With GGA-PBEsol, we obtain for Y2InN3 [P-3m1, no. 164] (5 GPa) a low-frequency dielectric constant of 38.7.